Computed values

Ba4As2P (I-42d, #122) was studied in r²SCAN+rVV10, where its EFG tensor eigenvalue Vzz for Ba equals -6.85 ×10²¹ V/m², its (Vxx − Vyy)/Vzz at the Ba site equals 0.17, its unsigned quadrupole coupling constant (QCC) of Ba equals 39.1 MHz, its position of the highest-frequency peak in the barium NQR spectrum equals 19.7 MHz, its EFG tensor eigenvalue Vzz for As equals -1.98 ×10²¹ V/m² and its (Vxx − Vyy)/Vzz at the As site equals 0.18.
Within r²SCAN+rVV10 shifted to the HSE06 gap, RaEuBr4 (C2/c, #15) is found to have a long-wavelength limit of the optical refractive index n∞ of 1.81, an optical permittivity ε_opt of 3.26, a refractive index n (λ = 589 nm) of 1.87, a long-wavelength refractive-index anisotropy of 0.076, a birefringence value (Δn) at λ = 589 nm of 0.174 and an Abbe value of 7.0.
Within r2SCAN, NH4MnAs3S6 (R3, #146) is found to have a magnetic moment of 0.00 Bohr magnetons per atom.
LaPt3Au2 (P6/mmm, #191) was studied in r2SCAN, where its DOS at EF with SOC equals 0.47 per eV per atom.
Within r2SCAN, CaBi2O4 (Cm, #8) is found to have an average Ca Bader charge of 1.59 e, an average Bi Bader charge of 1.83 e and an average O Bader charge of -1.31 e.
KZn4AsP2 (R-3m, #166) was studied in r²SCAN shifted to the HSE06 gap, where its computed absorption onset relative to the band gap equals 0.28 eV, its direct absorption onset at α = 10 μm⁻¹ equals 2.30 eV, its α_dir(589 nm) equals 2.2 per μm and its ideal solar cell efficiency for a 0.5 μm thick absorber with direct absorption only equals 22.5 %.
Cs2EuI2Cl2 (I4/mmm, #139) was studied in r²SCAN+rVV10, where its n-type DOS effective mass equals 0.90 mₑ, its conduction band effective density of states Nc at 300 K equals 2.1e+19 cm^-3, its energy distance to the next-lowest conduction band with the same spin orientation equals 0.20 eV, its energy separation to the opposite-spin conduction band minimum equals 0.34 eV, its hole effective mass mp* equals 14 mₑ and its valence-band density-of-states effective mass equals 10 mₑ.
RbCuCrTe2S (P21/m) was studied in r²SCAN+rVV10, where its unsigned quadrupole coupling constant (QCC) of Cu equals 19.9 MHz, its position of the highest-frequency peak in the copper NQR spectrum equals 10.0 MHz, its EFG tensor eigenvalue Vzz for Cr equals 0.79 ×10²¹ V/m², its (Vxx − Vyy)/Vzz at the Cr site equals 0.03, its unsigned quadrupole coupling constant (QCC) of Cr equals 2.87 MHz and its position of the highest-frequency peak in the chromium NQR spectrum equals 1.43 MHz.